DFT results

formula; method; remark; activation energy along the proposed path, from separately adsorbed reactants [eV]
elementary reaction Ta(CH3)3(NH2)Cl2* + H* → Ta(CH3)2(NH2)Cl2* + CH4* on ε-TaN(10-11) with N termination; optB88-vdW//rev-vdW-DF2; "the same calculation in rev-vdW-DF2 missed its lab check; a bond is so stretched that an adsorbate may be little more than its pieces; a pose with a barely broken bond is lower; the barrier may be far too high, as the path may not begin at the reactant's lowest pose; the path may not begin at the reactant's pose; no saddle, as the path falls straight to the products"; 1.41
the reaction HCl* + O* → OH* + Cl* on Al/Rh-terminated RhAl(110); rev-vdW-DF2; "this method missed its lab check; no saddle, as the path falls straight to the products; the top lies below the separated reactants or products"; -0.09
chlorine abstraction by AlCl2* from ZrCpCl3*, yielding ZrCpCl2* + AlCl3*, on the Al termination of D0_23-ZrAl3(110); optB88-vdW//rev-vdW-DF2; "the same calculation in rev-vdW-DF2 missed its lab check; no saddle was found on the path"; 0.07